Simulation summary

r2SCAN-L gives Co2AuSi4 (R-3m) an electronic DOS in a window of about ±0.4 eV centered on the Fermi energy of 0.400 states/eV per atom.
mTASK predicts that an atomically thin sheet of In2Ga2SSe3 (Pm) (1-layer) has a calculated electronic band gap of 2.88 eV.
r2SCAN+SOC predicts that NbMo4(010) surface (Fmmm) (4.5 Å thin film) has an electron work function of 4.48 eV.
PET-OMat-S (machine-learned potential) gives Mg3Zn3S5Se (Cm) a G_Hill of 24.15 GPa, a VRH-averaged elastic modulus E of 63.75 GPa, a Poisson's ratio from the Hill-averaged bulk and shear moduli of 0.320, a speed of sound (longitudinal, polycrystalline) of 5.368 km/s, a transverse sound velocity vt of the polycrystalline aggregate of 2.762 km/s and a Debye temperature derived from elastic moduli of 327.5 K.
DFT (LDA) gives a molybdenum-on-cadmium substitution in wurtzite cadmium sulphide (P63mc) (sublattice concentration 1/18) (remark: doubtful: the moment doesn't fit the electron count, so bands are partly filled on this k-mesh) a calculated maximum bandgap in the neighbourhood of the Fermi energy of 1.300 eV and a calculated highest occupied to lowest unoccupied eigenvalue gap of 0.000 eV. In the lab, undoped CdS (greenockite, P63mc) shows a band gap of 2.4 eV.
PBEsol+SOC gives tetragonal gadolinium niobate(001) surface (5.5 Å thin film) an electron affinity χ of 4.18 eV.
DFT-r2SCAN gives HfTiAuCu (P4mm) a calculated electronic band gap of 0.00 eV.
DFT-r2SCAN predicts that Sr7CaMg2Zn6 (Fmm2) has an atomic volume of 30.3 Å3/atom.
DFT-r2SCAN gives a chlorine-on-bromine substitution in NaO2Br (P21/c) (with 25% chlorine) a calculated maximum bandgap in the neighbourhood of the Fermi energy of 2.428 eV and a calculated highest occupied to lowest unoccupied eigenvalue gap of 2.428 eV.
MACE-MPA-0 (machine-learned potential) predicts that LiCd3Ti4Al4Ga4 (Fmm2) has an atomic volume of 16.5 Å3/atom.
HISS gives Ti6SnGePt (P-6) a calculated electronic band gap of 0.00 eV.
DFT-PBEsol gives Ba2Ir3O8 (C2/m) (remark: doubtful: the average over energy may be far from the value at the Fermi level itself, and can even change the other way) an electronic DOS in a window of about ±0.4 eV centered on the Fermi energy of 0.459 states/eV per atom.
DFT-PBEsol gives Hf5IrNi2 (Fmmm) an electronic DOS in a window of about ±0.4 eV centered on the Fermi energy of 1.001 states/eV per atom.
BEEF-vdW gives the neutral boron interstitial in Pd3AuP8 (R-3) (supercell size: 24 atoms, reference: pure elements) (remark: doubtful: it includes the strain energy of another functional's geometry) a ΔEf of 2.32 eV.
r2SCAN+SOC gives FrLiPo(100) surface (P4/nmm) (12.9 Å thin film) (remark: doubtful: it includes the strain energy of another functional's geometry) an E_surf of 0.24 J/m2.
r2SCAN+rVV10 gives Sr4SbP2 (I-42d) an electronic DOS in a window of about ±0.4 eV centered on the Fermi energy of 0.761 states/eV per atom.